Calculated properties

compound & space group & system & functional & result \\
\hline
Mg3Rh2Sb4 & P-3m1, no. 164 & - & r2SCAN+rVV10 & formation enthalpy -0.31 eV atom⁻¹ \\
Al3GaO6 & R-3, no. 148 & - & r2SCAN & density 4.66 g cm⁻³; decomposition energy (negative if stable) 11 meV atom⁻¹; cohesive energy 6.06 eV atom⁻¹ \\
CrFe4Mn3Ti3Zr & Pm, no. 6 & - & r2SCAN & total magnetic moment per atom 0.88 μB per atom \\
Ti8C & Fm-3m & (211) surface & r2SCAN & surface energy σ 2.13 J m-2 \\
Cu5O4Ru & P-1, no. 2 & - & r2SCAN & maximum on-site magnetic moment 0.57 μB; volume magnetization μ0M 0.00 T; absolute spin polarisation at the Fermi level 40 % \\
BiCoS5Y & P-1, no. 2 & - & r2SCAN+rVV10 & volume per atom 20.1 A^3/atom \\
NO13P3Zr2 & Cc, no. 9 & start: HSE06 & derived from G0W0 from HSE06 & band gap increase from HSE06 to G0W0 1.94 eV \\
CuIn3Te5 & Cc, no. 9 & - & r2SCAN+rVV10 & volume per atom 33.2 A^3/atom \\